crystal  space group  case  functional  remark  result
K₃Ta₂NbSe₉  #123  -  GGA-PBEsol  -  density of states within about 0.4 eV of the Fermi level 0.410 states/eV per atom
YBi₂  #64  -  r2SCAN+rVV10  -  density of states within about 0.4 eV of the Fermi level 0.356 states/eV per atom
Ti₈BiO₇  #65  -1.2% (001) biaxial strain  GGA-PBE  -  density of states within about 0.4 eV of the Fermi level 0.545 states/eV per atom; spin polarisation near the Fermi level 8.25 %; largest spin moment on one atom 0.149 μB; energy relative to the unstrained cell 3.752 meV/atom; mean in-plane stress, positive in tension -3.942 GPa
SnSi₂CGe₂  #156  at p = 5 GPa  RPBE  -  density of states within about 0.4 eV of the Fermi level 0.129 states/eV per atom
HfMoSi₄  #67  at the lattice parameters of WMoSi₄  LDA (VWN)  doubtful  density of states within about 0.4 eV of the Fermi level 0.292 states/eV per atom
Li₂SrTa₂Se₇  #139  -  r²SCAN  -  density of states within about 0.4 eV of the Fermi level 0.200 states/eV per atom
NbV3O8  P2/m  -  GGA-PBEsol  -  density of states within about 0.4 eV of the Fermi level 0.497 states/eV per atom; spin polarisation near the Fermi level 82.53 %; largest spin moment on one atom 1.060 μB
HfV3O8  C2/m  -  SCAN  -  density of states within about 0.4 eV of the Fermi level 0.345 states/eV per atom; spin polarisation near the Fermi level 99.68 %; largest spin moment on one atom 1.120 μB